DFT results

Calculations on the band of the Si-O stretch of OH bonded to Si (2 modes per cell) at the reacting site after the step O-H* + Si(nPr)(OMe)3 → O-Si(nPr)(OMe)2* + MeOH on amorphous SiO2 surface model (OH coverage = 4.1 nm⁻²) (cell area 1.5 nm²) with DFT-PBEsol (remark: one small patch, and a learned potential made the glass; another conformer than in r2SCAN+rVV10; the product may have lower forms) yield a mean internuclear distance r of the bonds taking part in the stretch of 1.624 Å.